crystal  case  functional  remark  result
Si nitride Si-N scission by HCl (Si(NH2)2F-NHSiH3 cluster, aqueous phase)  with 3 extra water molecules treated explicitly, 1 mol L⁻¹ preassembled etchant, via an associative pathway  r2SCAN-D4/SMD//B3LYP-D4  this method missed its lab check  G(INT3, adduct) − G(separated reactants) at 25 °C -61.7 kJ mol⁻¹; Gibbs energy change from the isolated reactants to the fourth transition state (silicon–chlorine bond formation) at 25 °C 12.3 kJ mol⁻¹; Gibbs free energy of the fourth intermediate (adduct) relative to the separated reactants at 25 °C -7.4 kJ mol⁻¹; Gibbs free energy of the fifth transition state (Si–N bond cleavage) relative to the separated reactants at 25 °C 13.3 kJ mol⁻¹; G(product complex) − G(separated reactants) at 25 °C -35.0 kJ mol⁻¹
reaction of NH3 with Si(OH)2F–OSi(OH)3 (model compound for SiO2) that cleaves the Si–O linkage in aqueous solution  microsolvated by 3 extra waters, 1 mol/L etchant, associative route  ωB97M-V/C-PCM//B3LYP-D4  this method missed its lab check  G(INT3, adduct) − G(separated reactants) at 25 °C 74.1 kJ mol⁻¹; Gibbs free energy of the fourth transition state (Si-O bond cleavage) relative to the separated reactants at 25 °C 81.3 kJ mol⁻¹; G(product complex) − G(separated reactants) at 25 °C 28.9 kJ mol⁻¹